F-substituted OH/Si(111) (one OH atop each outermost Si, 0.9 OH per nm² replaced), in-plane supercell area: 1.15 nm2
functional: r2SCAN+rVV10
remark: this method missed its lab check on level shifts
highest occupied level of the slab's upper half (relative to vacuum): -4.57 eV
lowest unoccupied level of the slab's upper half (relative to vacuum): -3.46 eV

clean p(2×2)-reconstructed Ge(100) surface with asymmetric (buckled) dimers after uptake of 1.6 S atoms/nm², in-plane supercell area: 1.28 nm2
functional: r2SCAN+rVV10
remark: a rebuilt layer, which a real surface needn't reach; this method missed its lab check on level shifts
highest occupied level of the slab's upper half (relative to vacuum): -5.16 eV
lowest unoccupied level of the slab's upper half (relative to vacuum): -4.53 eV

initially clean InP(110) after adsorption of 16.3 O atoms per nm², in-plane supercell area: 1.47 nm2
functional: r2SCAN+rVV10
remark: a rebuilt layer, which a real surface needn't reach; this method missed its lab check on level shifts
highest occupied level of the slab's upper half (relative to vacuum): -7.01 eV
lowest unoccupied level of the slab's upper half (relative to vacuum): -5.27 eV

structurally rearranged amorphous SiO$_2$ carrying free OH groups after adsorbing 0.7 HF molecules per square nanometer, in-plane supercell area: 1.45 nm2
functional: HSE06//r2SCAN+rVV10
remark: a rebuilt layer, which a real surface needn't reach; one patch of a glass that a learned potential made
highest occupied level of the slab's upper half (relative to vacuum): -9.42 eV
lowest unoccupied level of the slab's upper half (relative to vacuum): -1.87 eV

diamond(111), with one H on each top C atom, after adsorbing 2.3 HF per nm², in-plane supercell area: 0.88 nm2
functional: r2SCAN+rVV10
remark: a rebuilt layer, which a real surface needn't reach; this method missed its lab check on level shifts
highest occupied level of the slab's upper half (relative to vacuum): -4.75 eV
lowest unoccupied level of the slab's upper half (relative to vacuum): -0.89 eV

tetragonal SrTiO$_3$(001) surface with TiO$_2$ termination, bare to begin with, plus 0.8 adsorbed HF per nm², in-plane supercell area: 1.21 nm2
functional: HSE06//r2SCAN+rVV10
highest occupied level of the slab's upper half (relative to vacuum): -6.84 eV
lowest unoccupied level of the slab's upper half (relative to vacuum): -3.74 eV

4H-SiC(0001), with one H on each top Si atom, after replacing 1.0 H per nm² by Br, 0.98 nm² cell
functional: r2SCAN+rVV10
remark: on the hexagonally stacked one of this polytype's two terraces; this method missed its lab check on level shifts
highest occupied level of the slab's upper half (relative to vacuum): -6.53 eV
lowest unoccupied level of the slab's upper half (relative to vacuum): -3.46 eV

initially clean rutile GeO$_2$(110) with 2.8 O atoms per nm² each replaced by 2 Cl atoms, in-plane supercell area: 1.07 nm2
functional: r2SCAN+rVV10
remark: sensitive to the slab's thickness
highest occupied level of the slab's upper half (relative to vacuum): -8.02 eV
lowest unoccupied level of the slab's upper half (relative to vacuum): -5.24 eV

hydroxylated hexagonal La$_2$O$_3$(0001) (rearranged, surface OH) with 5.0 HCl/nm² adsorbed, in-plane supercell area: 1.20 nm2
functional: HSE06//r2SCAN+rVV10
remark: a rebuilt layer, which a real surface needn't reach
highest occupied level of the slab's upper half (relative to vacuum): -6.73 eV
lowest unoccupied level of the slab's upper half (relative to vacuum): -1.31 eV

initially bare α-MoO3(010), after replacing 0.8 O per nm² by S, in-plane supercell area: 1.29 nm2
functional: HSE06//r2SCAN+rVV10
remark: the slab may be too thin
highest occupied level of the slab's upper half (relative to vacuum): -8.80 eV
lowest unoccupied level of the slab's upper half (relative to vacuum): -6.11 eV

initially bare bixbyite Y$_2$O$_3$(111) surface after replacement of 3.1 O/nm² with Br (2 Br per O replaced), in-plane supercell area: 1.94 nm2
functional: r2SCAN+rVV10
remark: a rebuilt layer, which a real surface needn't reach
highest occupied level of the slab's upper half (relative to vacuum): -7.45 eV
lowest unoccupied level of the slab's upper half (relative to vacuum): -3.12 eV

m-HfO$_2$($\bar{1}$11), clean before modification, with 6.9 O nm⁻² converted to 2 Br each, in-plane supercell area: 1.31 nm2
functional: HSE06//r2SCAN+rVV10
remark: a rebuilt layer, which a real surface needn't reach
highest occupied level of the slab's upper half (relative to vacuum): -7.96 eV
lowest unoccupied level of the slab's upper half (relative to vacuum): -4.37 eV